F-43m ZnSe(110) on Fm-3m HfO2(110) by r²SCAN+rVV10 → work of separation per unit area 0.71 J/m2, minimum distance across the interface d_min 1.86 Å, interfacial dipole energy 1.91 eV
a-P₀.₈Si₀.₂O₂.₀₆N₀.₂₃ on top of GaN by dielectric-dependent PBE0 (remark: a learned potential made the glass) → calculated insulator bandgap Eg 8.946 eV
SrRuO₃(100)/BaMg₂Sb₂(10-11) interface by r²SCAN+rVV10 → minimum distance across the interface d_min 1.90 Å, interfacial dipole energy 1.20 eV
NbGe2 on AlGaN2(0001) by r2SCAN → specific interfacial energy 2.00 J/m2
VRh₃/N-terminated diamond(100) metal-semiconductor junction by r²SCAN with HSE06 band edges (remark: this method failed its lab check) → n-type Schottky barrier 2.70 eV, p-type Schottky barrier 2.59 eV
Hf(10-10)/LiTa₃O₈(010) interface by r²SCAN+rVV10 (remark: this method failed a lab check: work of separation) → work of separation per unit area 2.90 J/m2
substitutional B impurity (Ge or Si site) at the Si₀.₇₅Ge₀.₂₅-on-Si(110) interface, 1.19×10¹⁴ cm⁻² by HSE06 (remark: the alloy is an ordered stand-in) → interface segregation energy E_seg with respect to bulk Si -0.13 eV, impurity segregation energy (interface minus bulk Si₀.₇₅Ge₀.₂₅) 0.05 eV, impurity energy in bulk Si₀.₇₅Ge₀.₂₅ relative to bulk silicon -0.18 eV
CuIr on amorphous ZrO2 by r2SCAN (remark: a learned potential made the glass) → work function Φ of the detached electrode 4.385 eV, rigid work of separation 1.670 J/m2
AlₓGa₁₋ₓN (x = 0.0625)–AlₓGa₁₋ₓN (x = 0.5625) heterointerface, pseudomorphic on GaN(0001) by HSE06+SOC (remark: this method failed a lab check: barrier for holes) → valence band discontinuity ΔEv (positive if higher in the first layer) 0.289 eV
Si(110) on Bi₂Sn₂O₇(110) by r²SCAN+rVV10 with HSE06 band edges → valence band discontinuity ΔEv (positive if higher in the film) 2.13 eV
Zr3Si2 on c-BN(110) by r2SCAN → specific interfacial energy 3.63 J/m2
LaNbO₄(110) on Ba₂OTe(001) by r²SCAN+rVV10 with HSE06 band edges → valence band discontinuity ΔEv (positive if higher in the film) -2.23 eV, conduction band discontinuity ΔEc (positive if higher in the film) 0.62 eV
SrₓPb₁₋ₓTiO₃ (x = 0.5)–KNbₓSb₁₋ₓO₃ (x = 0.25) heterointerface, pseudomorphic on PbTiO₃(001) by a dielectric-dependent hybrid+SOC → valence band discontinuity ΔEv (positive if higher in the first layer) 1.757 eV, calculated band gap Eg of the first layer 2.577 eV, calculated band gap Eg of the second layer 3.473 eV
CaSb₂O₆(10-12) on monoclinic HfZrO₄(001) [ferroelectric hafnia (100)] by r²SCAN+rVV10 with HSE06 band edges → valence band discontinuity ΔEv (positive if higher in the film) 0.18 eV, conduction band discontinuity ΔEc (positive if higher in the film) -0.74 eV
In₀.₃₁₂₅Al₀.₁₂₅Ga₀.₅₆₂₅As₀.₂₅P₀.₇₅–GaAs₁₋ₓPₓ (x = 0.0625) heterointerface, pseudomorphic on GaAs(001) by HSE06+SOC → conduction band discontinuity ΔEc (positive if higher in the second layer) -0.212 eV, valence band discontinuity ΔEv (positive if higher in the first layer) -0.359 eV, calculated band gap Eg of the first layer 1.925 eV, calculated band gap Eg of the second layer 1.354 eV
Tb/AlGaAs₂(110) metal-semiconductor junction by r2SCAN → specific interfacial energy -3.03 J/m2
AuZn(110)/WS₂(0001) Schottky contact by r²SCAN+rVV10 with HSE06 band edges (remark: this method failed a lab check: a barrier's change between two metals on one substrate) → n-type Schottky barrier 0.53 eV, p-type Schottky barrier 0.97 eV
1L GaSe/In(101) interface by r²SCAN+rVV10 → unrelaxed W_sep 0.321 J/m2, interlayer spacing at the contact 3.359 Å, work function Φ of the contact 3.907 eV, vacuum level shift on adding the 2D layer 0.031 eV
amorphous SiO₂/largely crystalline HfO₂ with a mixed oxide layer of 75% Ta and 25% Mg by r²SCAN with HSE06's opening (remark: a learned potential made the glass) → calculated slab bandgap 4.735 eV
Fm-3m ZrN(100) on Fm-3m LuS(100) by r²SCAN+rVV10 → work of separation per unit area 1.10 J/m2, minimum distance across the interface d_min 2.32 Å, contact potential difference Φ(film) − Φ(substrate) -0.20 eV
TaNi₂Ga/GaAs(110) metal-semiconductor junction by r2SCAN → specific interfacial energy 0.76 J/m2
Rh2Si on SiGe(110) by r²SCAN with HSE06 band edges → n-type Schottky barrier 0.54 eV, p-type Schottky barrier 0.50 eV
Sn(100) on V2C(111) (ζ-Fe2N structure) by r²SCAN+rVV10 → interface separation energy 2.47 J/m2, Wad (capped at 2γ_metal) 1.19 J/m2, contact angle θ 0 °, metal–substrate distance 1.63 Å
GdScO₃(100)/perovskite CaSnO₃(100) interface by r²SCAN+rVV10 → work of separation per unit area 3.33 J/m2, minimum distance across the interface d_min 2.07 Å, interfacial dipole energy -0.48 eV
PdSe₂(001)/SrN₆(001) interface by r²SCAN+rVV10 → work of separation per unit area 0.23 J/m2, minimum distance across the interface d_min 2.97 Å, interfacial dipole energy -0.15 eV
Fd-3m C(111) on Fm-3m CoSi2(111) by r²SCAN+rVV10 (remark: this method missed its lab check) → bulk static εr of the film material along the surface normal 5.79, bulk electronic dielectric constant of the film material normal to the interface 5.79
WSSe on WS2 by HSE06 with r²SCAN's spin-orbit shift → calculated band gap Eg of the bottom layer 2.044 eV, calculated band gap Eg of the top layer 1.904 eV
Pd(001)/WO₃(−101) (monoclinic tungsten trioxide structure) interface by r²SCAN+rVV10 with HSE06 band edges → n-type Schottky barrier 0.11 eV
In₂O₃(100)/HfO₂(001) [Pbca] interface by r²SCAN+rVV10 → work of separation per unit area 1.76 J/m2, minimum distance across the interface d_min 2.04 Å, interfacial dipole energy -0.27 eV
InₓGa₁₋ₓP (x = 0.4375)–Ge heterointerface, pseudomorphic on GaAs(110) by HSE06+SOC (remark: this method failed a lab check: barrier for electrons) → conduction band discontinuity ΔEc (positive if higher in the second layer) -0.228 eV
In(101) on ZnF2(100) (rutile structure) by r²SCAN+rVV10 → metal–substrate distance 2.57 Å
Ta₂C(01-11)/SrTiO₃(110) interface by r²SCAN+rVV10 → minimum distance across the interface d_min 2.04 Å, interfacial dipole energy 0.68 eV